With TASK, we obtain for Mg_Ga near the a-HfO<sub>2</sub>/a-InGa<sub>3</sub>Zn<sub>2</sub>O<sub>8</sub> interface (2.9 Å deep in a-InGa<sub>3</sub>Zn<sub>2</sub>O<sub>8</sub>, measured from interface 1) (remark: one site in one model; the same calculation in HSE06 missed its lab check) a (+1/0) charge transition level above the a-InGa<sub>3</sub>Zn<sub>2</sub>O<sub>8</sub> VBM of 0.04 eV and a (0/-1) charge transition level above the a-InGa<sub>3</sub>Zn<sub>2</sub>O<sub>8</sub> VBM of 0.67 eV.

With r2SCAN, we obtain for O vacancy with 2 added H atoms near the amorphous Al<sub>2</sub>O<sub>3</sub>/amorphous InGa<sub>3</sub>Zn<sub>2</sub>O<sub>8</sub> interface (1.1 Å deep in a-InGa<sub>3</sub>Zn<sub>2</sub>O<sub>8</sub>, measured from interface 1) (remark: one site in one model; the glass itself may hold the carrier; the passivant doesn't stay bonded at the defect; includes a wider rearrangement of the stack; the same calculation in HSE06 missed its lab check) a (+4/+2) charge transition level above the a-InGa<sub>3</sub>Zn<sub>2</sub>O<sub>8</sub> VBM of 1.44 eV.